compound, system, functional, remark, result
gas-phase dissociation Ge(SiMe3)Cl3 → GeCl3 + SiMe3, -, B2GP-PLYP-D3(BJ)//ωB97X-D3(BJ), not checked against measurements, ΔE_diss(0 K) 3.47 eV
S substituting for Ti at the coincidence interface of C54 TiSi2(001) with Ru(0001), "1 solute atom per 0.79 nm², 1:3 surface cell match, 29.9° rotation, Ru strained by 2% and 1.4%, a < b < c setting", PBEsol, "the same calculation in r2SCAN missed its lab check; an idealized interface, with no sites tried inside the Ru; the conductor would break within itself first", "change in Griffith work of interfacial separation per solute atom (Rice-Wang, negative if embrittling), solute on the TiSi2 fracture surface -3.35 eV"
"amorphous mixed oxide of indium, gallium and zinc in the atomic proportions 1:1:4", "In atom (bonded to 6 O; 3.35 Å from the defect) at interstitial H (charge -1; as a hydroxyl; nearest metals Zn at 2.4 Å, Zn at 2.4 Å, Ga at 3.1 Å, In at 3.4 Å and Ga at 3.4 Å)", LAK on r2SCAN geometries, "such values missed their lab check, which had only other elements; a learned potential made the glass; metals trap two of the electrons, and in HSE06 such forms are almost never as stable as charge +1", ¹¹⁵In NQCC (C_Q) -169 MHz
gaseous TeEt2, name: diethyltellurium, binary-encounter-Bethe (BEB) theory on Hartree-Fock orbitals with an ωB97M-V threshold, not checked against measurements, maximum total electron-impact ionization cross section 16.6 Å²; peak position of the electron-impact ionization cross section 65 eV